Computed values

We ran HSE06 on r2SCAN geometries on an O atom (bonded to 1 In, 1 Ga and 2 Zn; 2.97 Å from the defect) at interstitial H (charge -1; as H on metal; nearest metals Ga at 1.7 Å, In at 2.3 Å, Ga at 2.5 Å, Ga at 2.6 Å and Zn at 3.1 Å) in a-InGaZnO$_{4}$ cooled at a rate of 270 × 10¹² K/s (remark: such values missed their lab check; a learned potential made the glass; usually not the lowest form at this charge) and found that its C_Q (e²qQ/h) of ¹⁷O is 2.47 MHz.
When an O atom (bonded to 3 In and 1 Zn; 2.39 Å from the defect) at an O vacancy holding two H (charge 0; as two H on metals; the missing O was bonded to 4 In; nearest metals In at 1.9 Å, In at 2.4 Å, In at 2.6 Å, In at 3.5 Å and In at 3.6 Å) in a-InGaZnO (In:Ga:Zn = 2:1:1) is calculated with HSE06 on r2SCAN geometries (remark: such values missed their lab check; a learned potential made the glass; includes a lasting rearrangement of the glass), the C_Q (e²qQ/h) of ¹⁷O is -1.09 MHz.
When an O atom (bonded to 2 In and 2 Zn at 2.01 to 2.27 Å) in amorphous In-Zn mixed oxide with a molar In-to-Zn ratio of 1:5 (defect-free, melt-quenched sample 1) is calculated with r2SCAN with semicore states (remark: such values missed their lab check; a learned potential made the glass), the C_Q (e²qQ/h) of ¹⁷O is -2.80 MHz.
When an O atom (bonded to 3 Ga; 2.58 Å from the defect) at an O vacancy holding two H (charge +2; as one H on metal and a hydroxyl; the missing O was bonded to 3 Ga; nearest metals Ga at 1.6 Å, Ga at 2.0 Å, Ga at 2.7 Å, Ga at 3.4 Å and Ga at 3.4 Å) in amorphous Ga-Zn mixed oxide with a molar Ga-to-Zn ratio of 2:1 is calculated with HSE06 on r2SCAN geometries (remark: such values missed their lab check; a learned potential made the glass; includes a lasting rearrangement of the glass), the C_Q (e²qQ/h) of ¹⁷O is 5.92 MHz.
When an O atom (bonded to 3 In and 1 Zn at 1.99 to 2.26 Å) in amorphous In-Ga-Zn oxide (In:Ga:Zn = 5:1:6) (defect-free, quenched sample 2) is calculated with HSE06 on r2SCAN geometries (remark: such values missed their lab check; a learned potential made the glass), the C_Q (e²qQ/h) of ¹⁷O is 3.35 MHz.
When an O atom (bonded to 1 In and 3 Zn; 3.58 Å from the defect) at an O vacancy holding one H (charge +1; as H on metal; the missing O was bonded to 2 In and 1 Ga; nearest metals Ga at 1.8 Å, In at 2.1 Å, In at 2.2 Å, Ga at 3.1 Å and Ga at 3.2 Å) in a-InGaZnO (In:Ga:Zn = 1:3:2) is calculated with r²SCAN (remark: such values missed their lab check; a learned potential made the glass), the C_Q (e²qQ/h) of ¹⁷O is -3.67 MHz and the η$_{Q}$ is 0.46.
When an O atom (bonded to 1 In, 2 Ga and 1 Zn; to 2 Ga and 1 Zn without the defect; 3.51 Å from the defect) at an O vacancy (charge 0; the missing O was bonded to 3 Ga; nearest metals Ga at 1.6 Å, Ga at 1.8 Å, Ga at 2.4 Å, Zn at 2.7 Å and Ga at 3.5 Å) in a-InGaZnO (In:Ga:Zn = 1:2:1) is calculated with HSE06 on r2SCAN geometries (remark: such values missed their lab check; a learned potential made the glass), the C_Q (e²qQ/h) of ¹⁷O is 1.42 MHz.
When an O atom (bonded to 2 In and 1 Ga at 1.87 to 2.15 Å) in amorphous In-Ga-Zn oxide (In:Ga:Zn = 2:2:1) (defect-free, quenched sample 8) is calculated with LAK on r2SCAN geometries (remark: such values missed their lab check; a learned potential made the glass), the C_Q (e²qQ/h) of ¹⁷O is 4.53 MHz.
When an O atom (bonded to 1 In and 3 Zn; 3.25 Å from the defect) at an O vacancy (charge +2; the missing O was bonded to 1 In, 1 Ga and 2 Zn; nearest metals Zn at 1.8 Å, In at 2.3 Å, Zn at 2.5 Å, Zn at 3.0 Å and Ga at 3.1 Å) in a-InGaZnO (In:Ga:Zn = 1:1:2) is calculated with LAK on r2SCAN geometries (remark: such values missed their lab check; a learned potential made the glass; includes a lasting rearrangement of the glass), the C_Q (e²qQ/h) of ¹⁷O is 4.89 MHz.
When an O atom (bonded to 3 Ga; 3.80 Å from the defect) at interstitial H (charge -1; as a hydroxyl; nearest metals Ga at 2.5 Å, Ga at 2.5 Å, Ga at 2.7 Å, Ga at 3.0 Å and Ga at 3.1 Å) in amorphous In-Ga mixed oxide with a molar In-to-Ga ratio of 1:5 is calculated with r²SCAN (remark: such values missed their lab check; a learned potential made the glass; metals trap two of the electrons, and in HSE06 such forms are almost never as stable as charge +1; includes a lasting rearrangement of the glass), the C_Q (e²qQ/h) of ¹⁷O is 4.02 MHz and the η$_{Q}$ is 0.35.
We ran HSE06 on r2SCAN geometries on an O atom (bonded to 1 Ga and 2 Zn; to 2 Ga and 2 Zn without the defect; 2.00 Å from the defect) at interstitial H (charge +1; as a hydroxyl; nearest metals Zn at 2.4 Å, Zn at 2.4 Å, Zn at 2.5 Å, Ga at 2.6 Å and Ga at 2.7 Å) in amorphous Ga-Zn mixed oxide with a molar Ga-to-Zn ratio of 1:1 (remark: such values missed their lab check; a learned potential made the glass; includes a lasting rearrangement of the glass; the sign means little, as η is near 1) and found that its C_Q (e²qQ/h) of ¹⁷O is -3.02 MHz.
When an O atom (bonded to 2 In and 2 Zn at 1.87 to 2.18 Å) in amorphous In-Zn mixed oxide with a molar In-to-Zn ratio of 1:1 (defect-free, melt-quenched sample 3) is calculated with LAK on r2SCAN geometries (remark: such values missed their lab check; a learned potential made the glass), the C_Q (e²qQ/h) of ¹⁷O is 1.75 MHz.
When an O atom (bonded to 1 In and 3 Zn; 3.56 Å from the defect) at an O vacancy (charge 0; the missing O was bonded to 1 In and 3 Zn; nearest metals Zn at 1.7 Å, Zn at 1.8 Å, In at 2.0 Å, Zn at 2.4 Å and In at 3.3 Å) in amorphous In-Zn mixed oxide with a molar In-to-Zn ratio of 1:3 is calculated with LAK on r2SCAN geometries (remark: such values missed their lab check; a learned potential made the glass; the sign means little, as η is near 1), the C_Q (e²qQ/h) of ¹⁷O is 2.77 MHz.
We ran HSE06 on r2SCAN geometries on an O atom (of a hydroxyl; neighbours In at 2.09 Å (which has 5 O), In at 2.17 Å (6 O); H at 0.980 Å; 0.98 Å from the defect) at interstitial H (charge +1; as a hydroxyl; nearest metals Zn at 2.3 Å, In at 2.6 Å, In at 2.8 Å, In at 2.9 Å and Zn at 3.2 Å) in amorphous In-Zn mixed oxide with a molar In-to-Zn ratio of 1:2 (remark: such values missed their lab check; a learned potential made the glass; the sign means little, as η is near 1) and found that its C_Q (e²qQ/h) of ¹⁷O is 6.50 MHz and its η$_{Q}$ is 0.73.
We ran HSE06 on r2SCAN geometries on an O atom (bonded to 3 In and 1 Zn; 3.12 Å from the defect) at an O vacancy holding one H (charge -1; as H on metal; the missing O was bonded to 1 In and 2 Zn; nearest metals Zn at 1.9 Å, Zn at 2.2 Å, In at 2.4 Å, In at 2.8 Å and Zn at 3.1 Å) in a-InGaZnO (In:Ga:Zn = 2:1:3) (remark: such values missed their lab check; a learned potential made the glass; it may ionize in a larger cell; metals trap two of the electrons, and in HSE06 such forms are almost never as stable as charge +1) and found that its C_Q (e²qQ/h) of ¹⁷O is 2.77 MHz.
When an O atom (bonded to 1 Ga and 2 Zn; 3.79 Å from the defect) at an O vacancy holding two H (charge 0; as two H on metals; the missing O was bonded to 4 Zn; nearest metals Zn at 1.7 Å, Zn at 1.8 Å, Zn at 2.8 Å, Zn at 2.9 Å and Zn at 3.7 Å) in amorphous Ga-Zn oxide (Ga:Zn = 1:5) is calculated with HSE06 on r2SCAN geometries (remark: such values missed their lab check; a learned potential made the glass), the C_Q (e²qQ/h) of ¹⁷O is 5.77 MHz.
When an O atom (bonded to 2 In and 1 Ga; 3.26 Å from the defect) at interstitial H (charge -1; as a hydroxyl; nearest metals In at 2.4 Å, Zn at 2.6 Å, In at 2.8 Å, In at 2.8 Å and In at 3.1 Å) in a-InGaZnO (In:Ga:Zn = 4:1:1) is calculated with r²SCAN (remark: such values missed their lab check; a learned potential made the glass; metals trap two of the electrons, and in HSE06 such forms are almost never as stable as charge +1; includes a lasting rearrangement of the glass; the sign means little, as η is near 1), the C_Q (e²qQ/h) of ¹⁷O is 4.87 MHz and the η$_{Q}$ is 0.90.
When an O atom (bonded to 1 In, 1 Ga and 2 Zn; to 1 Ga and 2 Zn without the defect; 2.69 Å from the defect) at interstitial H (charge -1; as a hydroxyl; nearest metals Zn at 2.3 Å, Ga at 2.3 Å, Zn at 2.6 Å, Zn at 2.7 Å and In at 2.7 Å) in a-InGaZnO (In:Ga:Zn = 4:2:3) is calculated with LAK on r2SCAN geometries (remark: such values missed their lab check; a learned potential made the glass; metals trap two of the electrons, and in HSE06 such forms are almost never as stable as charge +1), the C_Q (e²qQ/h) of ¹⁷O is 2.32 MHz.
When an O atom (bonded to 2 In and 1 Ga; 1.99 Å from the defect) at an O vacancy (charge +2; the missing O was bonded to 4 In; nearest metals In at 2.0 Å, In at 2.2 Å, In at 2.5 Å, Ga at 3.2 Å and In at 3.5 Å) in amorphous In-Ga mixed oxide with a molar In-to-Ga ratio of 1:2 is calculated with HSE06 on r2SCAN geometries (remark: such values missed their lab check; a learned potential made the glass; includes a lasting rearrangement of the glass), the C_Q (e²qQ/h) of ¹⁷O is 5.03 MHz.
We ran r²SCAN on an O atom (bonded to 2 In and 1 Ga; 2.96 Å from the defect) at an O vacancy (charge 0; the missing O was bonded to 2 In, 1 Ga and 1 Zn; nearest metals Zn at 1.7 Å, Ga at 1.7 Å, In at 2.6 Å, In at 3.0 Å and In at 3.7 Å) in a-InGaZnO (In:Ga:Zn = 3:2:1) (remark: such values missed their lab check; a learned potential made the glass) and found that its C_Q (e²qQ/h) of ¹⁷O is 4.72 MHz and its η$_{Q}$ is 0.73.
When an O atom (bonded to 2 In and 2 Ga; 3.98 Å from the defect) at interstitial H (charge -1; as a hydroxyl; nearest metals In at 2.7 Å, In at 2.7 Å, In at 2.9 Å, In at 3.0 Å and Ga at 3.0 Å) in a-InGaZnO (In:Ga:Zn = 3:1:1) is calculated with LAK on r2SCAN geometries (remark: such values missed their lab check; a learned potential made the glass; metals trap two of the electrons, and in HSE06 such forms are almost never as stable as charge +1), the C_Q (e²qQ/h) of ¹⁷O is 2.77 MHz.
We ran LAK on r2SCAN geometries on an O atom (bonded to 4 In at 2.09 to 2.40 Å) (the lower in coupling of 2 such) in amorphous In-Zn mixed oxide with a molar In-to-Zn ratio of 5:1 (defect-free, melt-quenched sample 2) (remark: such values missed their lab check; a learned potential made the glass; the sign means little, as η is near 1) and found that its C_Q (e²qQ/h) of ¹⁷O is -2.51 MHz.
We ran LAK on r2SCAN geometries on an O atom (bonded to 1 In, 1 Ga and 1 Zn; 2.90 Å from the defect) at an O vacancy holding one H (charge -1; as H on metal; the missing O was bonded to 1 In and 2 Ga; nearest metals Ga at 1.8 Å, Ga at 1.8 Å, In at 2.1 Å, Ga at 3.6 Å and Ga at 3.6 Å) in a-InGaZnO (In:Ga:Zn = 2:3:1) (remark: such values missed their lab check; a learned potential made the glass; it may ionize in a larger cell; metals trap two of the electrons, and in HSE06 such forms are almost never as stable as charge +1) and found that its C_Q (e²qQ/h) of ¹⁷O is 3.53 MHz.
When an O atom (bonded to 1 In and 2 Ga; 3.35 Å from the defect) at interstitial H (charge -1; as a hydroxyl; nearest metals Ga at 2.6 Å, In at 2.7 Å, In at 2.8 Å, In at 2.9 Å and Zn at 2.9 Å) in a-InGaZnO (In:Ga:Zn = 1:4:1) is calculated with LAK on r2SCAN geometries (remark: such values missed their lab check; a learned potential made the glass; metals trap two of the electrons, and in HSE06 such forms are almost never as stable as charge +1; includes a lasting rearrangement of the glass), the C_Q (e²qQ/h) of ¹⁷O is 4.39 MHz.